Computed values

We ran transition-state theory on rev-vdW-DF2//r2SCAN+rVV10 on the reaction Si3H8(g) → SiH(SiH3)2* + H* (dissociative adsorption) at two neighbouring rebonded atoms at a step's foot (bare Si and bare Si) on clean 2×1-reconstructed Si(001) surface containing rebonded SB steps (4.73 nm² cell) (remark: r2SCAN+rVV10 missed its lab check on barriers; other bonds change too; the steps were kept buckled, though a level form with spins is lower in some methods) and found that its base-10 logarithm of the per-site rate (s⁻¹, per free site) of barrier crossing from the gas at 1 Torr and 600 °C is 4.4, its base-10 logarithm of the per-site rate (s⁻¹, per free site) of barrier crossing from the gas at 1 Torr and 800 °C is 3.8, its base-10 logarithm of the per-site rate (s⁻¹, per free site) of barrier crossing from the gas at 1 Torr and 1000 °C is 3.4, its log10 of the rate coefficient in s⁻¹ for crossing the barrier out of the adsorbed state at 400 °C is 11.7, its log10 of the rate coefficient in s⁻¹ for crossing the barrier out of the adsorbed state at 600 °C is 11.9 and its log10 of the rate coefficient in s⁻¹ for crossing the barrier out of the adsorbed state at 800 °C is 12.1.